DFT results

Formula  Case  Functional  Remark  Ir self-force constant along the softest principal axis [eV/Å²]  Intermediate principal on-site spring constant k_mid of iridium [eV/Å²]  Ir self-force constant along the stiffest principal axis [eV/Å²]
GaAs (gallium monoarsenide)  Ir substitutional on Ga (Ir_{Ga}), charge +1, 1 unpaired electron  HSE06  rough, as its electronic state depends on the k-points  15.9  16.1  16.1